Crystal; Method; Result
oxygen adsorbed on a single atomic layer of nickel on rhenium (0001); PET-MAD (a learned potential); "O adsorption energy at 1/4 ML -3.59 eV; O adsorption energy from 1/4 to 1/2 ML -2.93 eV; O adsorption energy from 1/2 to 1 ML -1.74 eV; upright O vibration at 1/4 ML 261 cm⁻¹"
oxygen on Fe(110) at -3% strain; the mean of r2SCAN and BEEF-vdW; "O adsorption energy at 1/4 ML -3.34 eV; O adsorption energy from 1/4 to 1/2 ML -1.96 eV; O adsorption energy from 1/2 to 1 ML -1.12 eV; change in work function at 1/4 ML 0.27 eV; upright O vibration at 1/4 ML 474 cm⁻¹; energy of swapping the top two layers under oxygen 0.00 eV/atom"
O* on Tc(0001); r2SCAN (VASP, four layers); "O adsorption energy at 1/4 ML -3.76 eV; O adsorption energy from 1/4 to 1/2 ML -3.53 eV; change in work function at 1/4 ML 0.29 eV; upright O vibration at 1/4 ML 519 cm⁻¹"
O/Ni(111) at +3% strain; PET-MAD (a learned potential); "O adsorption energy at 1/4 ML -3.72 eV; O adsorption energy from 1/4 to 1/2 ML -2.91 eV; O adsorption energy from 1/2 to 1 ML -1.30 eV; upright O vibration at 1/4 ML 509 cm⁻¹"
+1.4%-strained Ni/Rh/Cu(111) surface (one Ni layer) with adsorbed oxygen; PET-MAD (a learned potential); "O adsorption energy at 1/4 ML -4.05 eV; O adsorption energy from 1/4 to 1/2 ML -3.16 eV; O adsorption energy from 1/2 to 1 ML -1.55 eV; upright O vibration at 1/4 ML 492 cm⁻¹"
O adlayer on a monolayer Co film on Pt(111) under an imposed strain of -2.5%; r2SCAN (VASP); "O adsorption energy at 1/4 ML -4.02 eV; O adsorption energy from 1/4 to 1/2 ML -2.96 eV; change in work function at 1/4 ML 0.14 eV; upright O vibration at 1/4 ML 274 cm⁻¹"
oxygen on Rh(111) at -0.5% strain; PET-MAD (a learned potential); "O adsorption energy at 1/4 ML -2.90 eV; O adsorption energy from 1/4 to 1/2 ML -2.38 eV; O adsorption energy from 1/2 to 1 ML -1.23 eV; upright O vibration at 1/4 ML 519 cm⁻¹"
O/Co(0001) at -2% strain; BEEF-vdW (VASP, free layers: 2, k points: 12, layers: 5); "O adsorption energy at 1/4 ML -2.33 eV; O adsorption energy from 1/4 to 1/2 ML -1.45 eV; O adsorption energy from 1/2 to 1 ML -0.529 eV; change in work function at 1/4 ML 0.77 eV"
O* on Mo(110); BEEF-vdW (VASP); "O adsorption energy at 1/4 ML -3.97 eV; O adsorption energy from 1/4 to 1/2 ML -3.77 eV; O adsorption energy from 1/2 to 1 ML -3.20 eV; change in work function at 1/4 ML 0.18 eV"
O/Co/Co/Ni(111); PET-MAD (a learned potential); "O adsorption energy at 1/4 ML -4.11 eV; O adsorption energy from 1/4 to 1/2 ML -3.40 eV; O adsorption energy from 1/2 to 1 ML -2.25 eV; upright O vibration at 1/4 ML 540 cm⁻¹"
O on Mg–Cd–Mg(0001) under -4.5% strain; PET-MAD (a learned potential); "O adsorption energy at 1/4 ML -5.22 eV; O adsorption energy from 1/4 to 1/2 ML -5.42 eV; O adsorption energy from 1/2 to 1 ML -5.28 eV; upright O vibration at 1/4 ML 226 cm⁻¹"
O/Zr(0001) at -1.3% strain; PET-MAD (a learned potential); "O adsorption energy at 1/4 ML -7.07 eV; O adsorption energy from 1/4 to 1/2 ML -6.71 eV; O adsorption energy from 1/2 to 1 ML -6.57 eV; upright O vibration at 1/4 ML 456 cm⁻¹"
O/Al(111) at -4.9% strain; HSE06 (our DFT code, free layers: 2, k points: 12, layers: 4, vacuum ang: 17); "O adsorption energy at 1/4 ML -4.30 eV; O adsorption energy from 1/4 to 1/2 ML -4.27 eV; O adsorption energy from 1/2 to 1 ML -4.53 eV; change in work function at 1/4 ML 0.02 eV"
O/Ir(111) at +2% strain; PET-MAD (a learned potential); "O adsorption energy at 1/4 ML -2.89 eV; O adsorption energy from 1/4 to 1/2 ML -2.26 eV; O adsorption energy from 1/2 to 1 ML -0.982 eV; upright O vibration at 1/4 ML 449 cm⁻¹"
-2%-strained Re/Pt/Pd(111) surface (one Re layer) with adsorbed oxygen; PET-MAD (a learned potential); "O adsorption energy at 1/4 ML -4.23 eV; O adsorption energy from 1/4 to 1/2 ML -4.06 eV; O adsorption energy from 1/2 to 1 ML -3.75 eV; upright O vibration at 1/4 ML 499 cm⁻¹"
O* on Sr(111); PET-MAD (a learned potential); "O adsorption energy at 1/4 ML -6.63 eV; O adsorption energy from 1/4 to 1/2 ML -6.38 eV; O adsorption energy from 1/2 to 1 ML -5.99 eV; upright O vibration at 1/4 ML 231 cm⁻¹"
O* on Ru(0001); BEEF-vdW (Quantum ESPRESSO); "O adsorption energy at 1/4 ML -2.74 eV; change in work function at 1/4 ML 0.34 eV; upright O vibration at 1/4 ML 472 cm⁻¹"
O adlayer on a monolayer Pt film on Ag(111) under an imposed strain of +3%; the mean of r2SCAN and BEEF-vdW; "O adsorption energy at 1/4 ML -1.89 eV; O adsorption energy from 1/4 to 1/2 ML -1.20 eV; O adsorption energy from 1/2 to 1 ML 0.386 eV; change in work function at 1/4 ML -0.10 eV; upright O vibration at 1/4 ML 301 cm⁻¹; energy of swapping the top two layers under oxygen 0.36 eV/atom"
oxygen on a monolayer of Ni on Ir(111) at -2% strain; PET-MAD (a learned potential); "O adsorption energy at 1/4 ML -3.91 eV; O adsorption energy from 1/4 to 1/2 ML -3.28 eV; O adsorption energy from 1/2 to 1 ML -2.00 eV; upright O vibration at 1/4 ML 463 cm⁻¹"
O adlayer on a monolayer Ni film on Cu(111) under an imposed strain of -3%; PET-MAD (a learned potential); "O adsorption energy at 1/4 ML -3.71 eV; O adsorption energy from 1/4 to 1/2 ML -2.58 eV; O adsorption energy from 1/2 to 1 ML -0.817 eV; upright O vibration at 1/4 ML 550 cm⁻¹"
O/V(110) at -1% strain; r2SCAN (our DFT code, free layers: 2, k points: 12, layers: 4); "O adsorption energy at 1/4 ML -5.40 eV; O adsorption energy from 1/4 to 1/2 ML -4.78 eV; O adsorption energy from 1/2 to 1 ML -3.74 eV; change in work function at 1/4 ML -0.30 eV; upright O vibration at 1/4 ML 509 cm⁻¹"
O* on Cu(111); the mean of r2SCAN and BEEF-vdW; "O adsorption energy at 1/4 ML -1.55 eV; O adsorption energy from 1/4 to 1/2 ML -0.223 eV; O adsorption energy from 1/2 to 1 ML 1.20 eV; change in work function at 1/4 ML 0.98 eV; upright O vibration at 1/4 ML 461 cm⁻¹; energy of swapping the top two layers under oxygen 0.00 eV/atom"
oxygen adsorbed on a single atomic layer of zinc on gold (111); PET-MAD (a learned potential); "O adsorption energy at 1/4 ML -3.82 eV; O adsorption energy from 1/4 to 1/2 ML -3.55 eV; O adsorption energy from 1/2 to 1 ML -2.02 eV; upright O vibration at 1/4 ML 278 cm⁻¹"
-3%-strained Pt/Os/Ti(0001) surface (one Pt layer) with adsorbed oxygen; BEEF-vdW (Quantum ESPRESSO, free layers: 2, layers: 4); "O adsorption energy at 1/4 ML -0.86 eV; O adsorption energy from 1/4 to 1/2 ML -0.844 eV; O adsorption energy from 1/2 to 1 ML 0.836 eV; upright O vibration at 1/4 ML 441 cm⁻¹"
O on Re–Ru–Re(0001) under +1% strain; PET-MAD (a learned potential); "O adsorption energy at 1/4 ML -4.66 eV; O adsorption energy from 1/4 to 1/2 ML -4.62 eV; O adsorption energy from 1/2 to 1 ML -3.89 eV; upright O vibration at 1/4 ML 528 cm⁻¹"
O adlayer on a monolayer Ti film on Re(0001) under an imposed strain of +2%; HSE06 (VASP, free layers: 2, layers: 4); O adsorption energy at 1/4 ML -6.79 eV
O adlayer on a monolayer Re film on W(110) under an imposed strain of -0.7%; PET-MAD (a learned potential); "O adsorption energy at 1/4 ML -4.05 eV; O adsorption energy from 1/4 to 1/2 ML -4.08 eV; O adsorption energy from 1/2 to 1 ML -3.54 eV; upright O vibration at 1/4 ML 492 cm⁻¹"
oxygen on a monolayer of Cu on Pt on V(110) at +2% strain; PET-MAD (a learned potential); "O adsorption energy at 1/4 ML -3.41 eV; O adsorption energy from 1/4 to 1/2 ML -1.88 eV; O adsorption energy from 1/2 to 1 ML -0.627 eV; upright O vibration at 1/4 ML 374 cm⁻¹"
oxygen on Ti(0001); r2SCAN (our DFT code, four layers); "O adsorption energy at 1/4 ML -6.39 eV; O adsorption energy from 1/4 to 1/2 ML -6.09 eV; O adsorption energy from 1/2 to 1 ML -5.25 eV; change in work function at 1/4 ML -0.28 eV; upright O vibration at 1/4 ML 473 cm⁻¹"
oxygen adsorbed on a single atomic layer of rhodium on gold (111); PET-MAD (a learned potential); "O adsorption energy at 1/4 ML -4.08 eV; O adsorption energy from 1/4 to 1/2 ML -3.43 eV; O adsorption energy from 1/2 to 1 ML -2.63 eV; upright O vibration at 1/4 ML 389 cm⁻¹"
O on Pt–Ir–Pt(111) under -2.2% strain; the mean of r2SCAN and BEEF-vdW; "O adsorption energy at 1/4 ML -0.81 eV; O adsorption energy from 1/4 to 1/2 ML -0.251 eV; O adsorption energy from 1/2 to 1 ML 0.737 eV; change in work function at 1/4 ML 0.37 eV; energy of swapping the top two layers under oxygen -0.24 eV/atom"
O/Pd(111) at -0.5% strain; PET-MAD (a learned potential); "O adsorption energy at 1/4 ML -2.22 eV; O adsorption energy from 1/4 to 1/2 ML -1.53 eV; O adsorption energy from 1/2 to 1 ML -0.102 eV; upright O vibration at 1/4 ML 471 cm⁻¹"